Calculated properties

We ran TASK on a Si vacancy near the interface of nitridated SiO$_{2}$ with the polar faces of 4H-SiC (3.2 Å into the 4H-SiC from interface 1, the Si face, (0001), of 4H-SiC against nitrided SiO2, at a site bonded to 4 C) (remark: one site in one model; the defect moves or rebonds away from this site; its rebonding leaves an atom further out short of a bond; the same calculation in HSE06 missed its lab check) and found that its +2/+1 CTL referenced to the 4H-SiC VBM is 0.73 eV.
When the band of the skeletal bend at CH bonded to two C and Ru (mixed with the bend of CH bonded to two C and Ru; skeletal bend at Ru bonded to five C and four Mo; the higher in wavenumber of 2 such; 2 modes per cell) at the reacting site after the step RuCp2 → Ru(C5H5)* + C5H5* on clean Mo(110) (supercell cross-section 1.1 nm²) is calculated with r2SCAN+rVV10 (remark: the product may have lower forms), the fraction of the band's vibrational character from the assigned motion is 55 %.
When substitutional fluorine on the nitrogen site next to substitutional calcium on the gallium site (FN–CaGa) in wurtzite gallium nitride (lowest-energy configuration for each charge state) is calculated with hybrid DFT (HSE06) (remark: not checked against measurements), the shift of the defect formation energy on -1.5% hydrostatic volume change, q = -1, Fermi level pinned at the valence band maximum is 269 meV, the ΔE$_{form}$ (-2% biaxial strain, (001) plane, q = -1, E$_{F}$ at VBM) is 242 meV, the E$_{form}$(ε = -1%) − E$_{form}$(ε = 0), uniaxial σ ∥ [100], q = -1, E$_{F}$ = E$_{V}$, lowest-energy orientation is -30 meV and the E$_{form}$(ε = +1%) − E$_{form}$(ε = 0), uniaxial σ ∥ [100], q = -1, E$_{F}$ = E$_{V}$, lowest-energy orientation is -130 meV.
When hydrolysis of the Si–N bond in the silicon nitride cluster model Si(NH$_{2}$)$_{2}$(OH)-NHSiH$_{3}$ by water in aqueous solution (no added explicit water, 1 mol L⁻¹ etchant, associative reaction path) is calculated with DLPNO-CCSD(T)/CBS//B3LYP-D4 plus ωB97M-V/SMD solvation (remark: this method missed its lab check; the change with temperature is unreliable; probably overstates the barrier, as another protonated group would leave first; ωB97M-V's Si-N barriers are far below those from measured etch rates), the per-bond log10 TST rate (rate in s⁻¹) in water alone at T = 80 °C is -3.1 and the per-bond log10 TST rate (rate in s⁻¹) in water alone at T = 160 °C is -1.0.
We ran G0W0@ωB97X-D3(BJ)//ωB97X-D3(BJ) on gaseous MoCl5(NCO) (name: pentachloro(isocyanato)molybdenum) (remark: not checked against measurements) and found that its binding energy of occupied level 1 counted down from the HOMO, degenerate levels counted once is 10.9 eV, its binding energy of occupied level 2 counted down from the HOMO, degenerate levels counted once is 11.0 eV, its binding energy of occupied level 3 counted down from the HOMO, degenerate levels counted once is 11.6 eV, its binding energy of occupied level 4 counted down from the HOMO, degenerate levels counted once is 11.7 eV, its binding energy of occupied level 5 counted down from the HOMO, degenerate levels counted once is 11.7 eV and its binding energy of occupied level 6 counted down from the HOMO, degenerate levels counted once is 12.0 eV.
When F-43m 3C-SiC with Be impurities filling 6.25% of the Si sites (N_Be = 3.0×10²¹ cm⁻³) (neutral impurities periodically arranged on sites of -43m symmetry, undoped crystal's r2SCAN cell dimensions, no spin-orbit interaction) is calculated with TASK on r2SCAN geometries (remark: not checked against measurements; another form is close in energy, and other methods may prefer it), the valence band maximum minus Fermi energy for the pristine crystal with an equal number of holes in the rigid-band picture is 0.454 eV and the rigid-band DOS at E$_{F}$ of the host at the same p-type carrier concentration is 1.9e+22 per eV per cm³.
When H$_{3}$PO$_{4}$-induced splitting of Ge(OGeH$_{3}$)(OH)$_{2}$-OGeH$_{3}$ (GeO$_{2}$ model cluster) at its Ge–O bond under aqueous conditions (3 extra explicit H2O, [etchant] = 1 M, associative pathway) is calculated with LC-ωPBE-D3(BJ)/SMD//B3LYP-D4 (remark: this method missed its lab check), the complexation free energy at 25 °C (reactant complex minus separated reactants) is 3.8 kJ mol⁻¹, the free-energy difference at 25 °C (first intermediate, an adduct, minus separated reactants) is 27.5 kJ mol⁻¹, the ΔG(IM2) relative to isolated reactants (adduct, T = 25 °C) is 17.5 kJ mol⁻¹, the G$_{rel}$(TS2) at 25 °C (Ge–O bond rupture, isolated reactants = 0) is 33.8 kJ mol⁻¹ and the ΔG(separated reactants → product complex) at 25 °C is 10.6 kJ mol⁻¹.
When the encounter complex in the gas-phase protolytic reaction of Hf(CH$_{3}$O)$_{3}$F with CH$_{3}$OH yielding Hf(CH$_{3}$O)$_{4}$ and HF (2S+1 = 1) is calculated with PBE0-D3(BJ)//ωB97X-D3(BJ) (remark: not checked against measurements), the enthalpy at 298 K with respect to the infinitely separated reactants is -52.5 kJ mol⁻¹.
We ran ωB97M-V//ωB97X-D3(BJ) on the gas-phase dissociation Ti(vinyl)(NMe2)3⁻ → Ti(NMe2)3⁻ + C2H3 (remark: not checked against measurements; a ground state's spin is unsure) and found that its dissociation energy D_0 is 3.67 eV.
We ran DFT (PBEsol) on zinc oxide (P6$_{3}$mc, #186) (wurtzite-type, compressed along [0001] with transverse and shear stresses relaxed to zero) and found that its true stress in compression at 10% strain is 7.69 GPa, its true stress in compression at 10.5% strain is 7.50 GPa, its true stress in compression at 11% strain is 7.33 GPa and its true stress in compression at 12% strain is 6.48 GPa.
We ran hybrid DFT (HSE06) on substitutional chlorine on the oxygen site next to substitutional beryllium on the gallium site (ClO–BeGa) in monoclinic gallium oxide (charge +1, spin 1/2, on the Ga site with 4 O at a mean 1.84 Å and the O site with 3 Ga at a mean 1.91 Å, about C1 symmetry, nucleus: O with 3 Ga at 1.88 to 2.03 Å, 2.31 Å from the atom with the most spin) and found that its p-orbital spin population in the atom's PAW sphere is 0.280 electrons.
When Zn$_{2}$SnO$_{4}$ (P$_{4122}$) with 6.25% of the Sn atoms replaced by Ta (7.7×10²⁰ cm⁻³) (neutral dopants arranged periodically, fixed undoped r2SCAN cell, without spin-orbit interaction) is calculated with TASK on r2SCAN geometries (remark: the same calculation in HSE06 missed its lab check), the calculated change in E$_{g}$ with doping (host-like valence edge to host-like conduction edge) is 0.051 eV.
When C on N's site next to Mg on B's site in h-BN (P63/mmc) (at the measured lattice, charge 0, atom: C with 2 B at 1.47 Å and 1 Mg at 2.11 Å, part of the defect) is calculated with PBEsol ΔSCF on r2SCAN geometries (remark: such values missed their lab check; less sure, as charge may have moved towards the hole), the ΔE$_{B}$(C 1s) relative to C_N (q = -1) is 3.32 eV.
We ran rev-vdW-DF2 on the reaction N2H4* → 2 NH2* on Ir(211) precovered with 1.6 hfac per nm² (1.82 nm² cell, hfac: hexafluoroacetylacetonate) (remark: this method missed its lab check on clean surfaces' barriers) and found that its E$_{a}$ from the adsorbed reactant is 0.28 eV and its E$_{TS}$ − E(separately adsorbed products) is 2.16 eV.
When an O atom (neighbours Ga at 1.82 Å (which has 4 O), Zn at 1.93 Å (4 O), In at 2.04 Å (5 O)) in amorphous In-Ga-Zn oxide (In:Ga:Zn = 1:1:2) (defect-free, quenched sample 5, 1 eV broadening, energy scale calibrated to ZnO's measured peak) is calculated with r2SCAN with half a core hole (remark: such values missed their lab check; a learned potential made the glass), the O K-edge onset energy (σ = 0.25 Mb) is 531.92 eV, the normalized first moment of the O K-edge XAS spectrum over 528–548 eV is 539.16 eV, the position of the 1st of 3 absorption peaks at the O K edge is 535.0 eV, the energy position of oxygen K-edge XANES peak 2 of 3 is 537.0 eV and the O K-edge photoabsorption peak location (no. 3 of 3) is 541.0 eV.
We ran PBEsol ΔSCF on r2SCAN+rVV10 geometries on a C atom (bonded to 3 H and C; 1.1 Å above the adsorbate-free surface's top heavy atom; one of 2 alike) of intact adsorbed SiH2(NEt2)2 on dried a-SiO$_{2}$ slab with a free OH coverage of 1.4 nm⁻² and strained Si exposed at the surface (at a coverage of 0.69/nm²) (remark: not checked against measurements; one small patch, and a learned potential made the glass; the surface is metastable, as it has a lower form; at best metastable, as a reacted form is lower) and found that its C 1s core-level shift (CLS) relative to C bonded to 3 H and C in gas-phase SiH2(NEt2)2 is 0.43 eV.
We ran DFT (r2SCAN) on V-for-Ta substitution in amorphous Ir$_{45}$Ta$_{55}$ (site-averaged) (remark: not checked against measurements; a learned potential made the glass; only 2 sites gave a value) and found that its substitutional defect formation energy (bulk V and bulk Ta reservoirs) is -0.28 eV.
When Sc substituting for Os at the I2 intrinsic stacking fault on (0001) in osmium (P6$_{3}$/mmc, #194) is calculated with DFT (r2SCAN) (remark: this method missed its lab check), the change in fault energy per 1% of sites, estimated for a dilute random solid solution is -35.2 mJ/m².
We ran r2SCAN ΔSCF on r2SCAN+rVV10 geometries on a surface Ta atom (bonded to 10 Ta, and to O and C of the adsorbate; 0.1 Å above the adsorbate-free surface's top heavy atom; one of 5 alike) beside the adsorbed product of the step Mo(CO)6 → Mo(CO)5* + CO* on bare Ta(110) (coverage 0.81 per nm²) (remark: its lab check passed, but had no case like this; the product may have lower forms) and found that its Ta 4f7/2 core-level binding energy (CLBE, Fermi-level reference, aligned to one measured peak) is 22.29 eV, its XPS chemical shift of Ta 4f7/2 from the substrate component is 0.73 eV, its Ta 4f7/2 initial-state shift vs. the substrate line is 0.78 eV and its final-state relaxation term in BE(Ta 4f7/2) − BE(substrate Ta 4f7/2) is -0.05 eV.
We ran DFT (r2SCAN) on substitutional chromium on the boron site (CrB) in c-boron arsenide (lowest-energy configuration for each charge state) (remark: not checked against measurements) and found that its P$_{min}$ (q = 0), lowest principal value of the elastic dipole tensor P$_{ij}$ (P > 0 for expansion) is 9.4 eV, its middle principal value of the elastic dipole tensor P$_{ij}$ at q = 0 (positive = expands the crystal) is 10.4 eV and its largest eigenvalue of the defect force-dipole tensor at charge 0 (positive when the defect expands the lattice) is 22.0 eV.
When the post-reaction complex of the ligand exchange MoBr$_{4}$ + Al(CH$_{3}$)$_{3}$ → Mo(CH$_{3}$)Br$_{3}$ + Al(CH$_{3}$)$_{2}$Br in the gas phase (spin triplet) is calculated with r2SCAN-D4//ωB97X-D3(BJ) (remark: not checked against measurements), the enthalpy at 298 K with respect to the infinitely separated reactants is -117.1 kJ mol⁻¹.
When antipolar Pbca-HfO$_{2}$ with 6.25% of the host cations replaced by yttrium and 1.56% of the oxygen sites left vacant to compensate (epitaxial constraint: polar phase (001), biaxial strain +3%, orientation of lowest energy for this phase, 1 SQS, Hf$_{30}$Y$_{2}$O$_{63}$) is calculated with DFT (LDA) (remark: not checked against measurements), the minimum pseudocubic lattice parameter is 4.857 Å, the intermediate pseudocubic lattice constant is 5.142 Å and the longest cell edge in the pseudocubic setting is 5.350 Å.
When silver diffusion via vacancies in OsAl (Pm-3m, #221) (substitutional on the Al site, paired with V_Al) is calculated with optB86b-vdW on r2SCAN geometries (remark: the same calculation in r2SCAN missed its lab check; an upper bound), the Q at fixed vacancy concentration is 2.42 eV.
When wurtzite AlN with Ca on 16.7% of the cation sites and Ti on 16.7% of the cation sites ((0001) film at -1% biaxial strain, one quasi-random Al32Ca8Ti8N48 cell, uniform polarization reversal through the layered hexagonal structure) is calculated with r2SCAN+rVV10 (remark: not checked against measurements), the barrier height for polarization switching is 404.0 meV per formula unit, the energy difference between the reversed and initial states at fixed dopant positions is -5.6 meV per formula unit and the P$_{s}$ along c (ΔP/2) is 124.0 μC cm⁻².
We ran harmonic transition-state theory on RPBE//rev-vdW-DF2 on the reaction Cu(Me-amd)* → Cu(CH3NC(CH3)NCH2)* + H* on Al-terminated θ-CuAl2(001) precovered with 15.7 Al per nm² (1.46 nm² cell, Me-amd: N,N'-dimethylacetamidinate) (remark: the surface itself rearranges; no saddle was found on the path; may be too fast, as any rise to the separated fragments isn't counted) and found that its log10 of the reaction probability per gas-surface collision at 300 °C is 0.0.
When substitutional arsenic on the selenium site (AsSe) in MgZn$_{3}$Se$_{4}$ (P-43m, #215) (atomically ordered alloy) is calculated with G0W0@r2SCAN + r2SCAN relaxation energies (remark: the host's gap may be too narrow; not converged with the cell's size; not checked against measurements), the acceptor ionization energy (-/0) is 1.16 eV.
When substitutional bromine on the oxygen site (BrO) in monoclinic hafnium oxide (P2$_{1}$/c, #14) (charge +2, spin 1/2, on the O site with 3 Hf at a mean 2.08 Å, about C1 symmetry, nucleus: Br with 2 O at 2.34 to 2.55 Å and 4 Hf at 2.52 to 3.00 Å, part of the defect, 2.34 Å from the atom with the most spin) is calculated with r2SCAN on HSE06 geometries (remark: this charge is never the stable one), the ⁷⁹Br nuclear quadrupole coupling constant (NQCC), eQV_zz/h is 225 MHz and the spin density integrated over the atom's Voronoi cell is 0.287 electrons.
We ran binary-encounter-Bethe (BEB) theory on G0W0 levels//ωB97X-D3(BJ) on gaseous SH(OEt) (name: ethoxohydridosulfur) (remark: not checked against measurements) and found that its electron energy at which the ionization cross section peaks is 74 eV.
When a bilayer of GaSe-type In2SeTe (Se-In-In-Te from the bottom) on GaSe-type In2SeTe (Te-In-In-Se from the bottom) in AbbA AbbA stacking (atomic planes listed from the bottom, A/B/C for anions and a/b/c for cations) is calculated with HSE06-D3(BJ) on r2SCAN+rVV10 geometries (remark: not checked against measurements; sensitive to the layer spacing, which this method didn't relax), the energy difference ΔE from the AbbA BccB stacking order is 164.06 meV per unit cell.
We ran DFT (r2SCAN) on substitutional mercury on the titanium site (HgTi) in rutile titanium dioxide (total magnetic moment 0 μB for q = 0 and 1 μB for q = -1, metastable configuration at q = 0) (remark: one charge is never the lowest (negative U); depends on the cell's size; such values missed their lab check) and found that its emission FWHM at 0 K for electron capture in charge state 0 is 0.56 eV.
When the recoil ejection of RuO from the surface of initially bare Ru(10-10), then modified (added O: 13.1 per nm²) (kick along the outward normal to the group RuO as a whole with ligands that it shared with its neighbours, which has 8 Ru-Ru, 2 Ru-O and 2 O-Ru bonds to the surface and whose Ru lies 1.59 Å below the highest atom, 0.92 nm² cell at 0 K, one trajectory after a recoil of 10.74 eV) is calculated with r2SCAN molecular dynamics, the RuO restoring force (t = 146.07 fs) is 1.22 eV/Å and the RuO restoring force (t = 200.06 fs) is 0.66 eV/Å.
When B$_{2}$H$_{6}$ on the bare copper (100) surface (adsorbed without dissociation, 0.99/nm²) is calculated with rev-vdW-DF2 (remark: the same calculation in r2SCAN+rVV10 missed its lab check), the electronic adsorption energy ΔE$_{ads}$, exothermic negative is -0.28 eV.